Simulation summary

According to PBEsol, MoPd3 in Pmmn has a DOS within ~0.2 eV of EF of 0.740 states/eV per atom, a Hill shear modulus of 89.73 GPa, a polycrystalline Young's modulus (Hill) of 239.6 GPa, an isotropic Poisson ratio (VRH) of 0.335, a speed of sound (longitudinal, polycrystalline) of 5.523 km/s and a vt (polycrystal) of 2.750 km/s.
At the r2SCAN level, HfSTe in C2/m shows a DOS within ~0.2 eV of EF of 0.108 states/eV per atom.
According to LDA, FeIrRhGe in F-43m has a DOS within ~0.2 eV of EF of 1.403 states/eV per atom, an average electron speed at the Fermi level of 1.784 10⁵ m/s, a spin polarization near EF of -70.89 % and a highest spin moment of any atom of 2.901 Bohr magnetons.
At the HSE06 level, RhPt2Al2 in P-3m1 shows a DOS within ~0.2 eV of EF of 0.171 states/eV per atom, a Hill shear modulus of 84.20 GPa, a polycrystalline Young's modulus (Hill) of 220.0 GPa, a c11 of 302.6 GPa, a c12 of 137.8 GPa and a c13 of 127.4 GPa.
At the r2SCAN level, InGaPSb in P21/m shows a DOS within ~0.2 eV of EF of 0.326 states/eV per atom.
According to r2SCAN, Y4AsBiSb2 in Cmmm ((001) plane strained biaxially by -1.2%) has a DOS within ~0.2 eV of EF of 0.118 states/eV per atom, an E(ε) − E(0) of 3.615 meV/atom and a ⟨σ∥⟩ (tension positive) of -1.667 GPa.
At the HSE06 level, AgIr2CuAl4 in P4mm shows a DOS within ~0.2 eV of EF of 0.221 states/eV per atom.
According to PBEsol, RbSrMg4 in F-43m (on the lattice of BaSrMg4) (remark: doubtful) has a DOS within ~0.2 eV of EF of 0.803 states/eV per atom.
According to LDA, Ta2NbMoP4 in P3m1 has a DOS within ~0.2 eV of EF of 0.312 states/eV per atom.
At the HSE12s level, Ta2V3Cr in R-3m shows a DOS within ~0.2 eV of EF of 0.452 states/eV per atom.
According to HSE06, Ba4NiZn in P4/mmm has a DOS within ~0.2 eV of EF of 0.923 states/eV per atom.
At the r2SCAN level, MoFe2ScN in P4/mmm (remark: not the ground state) shows a DOS within ~0.2 eV of EF of 0.512 states/eV per atom, a spin polarization near EF of -66.72 % and a highest spin moment of any atom of 2.369 Bohr magnetons.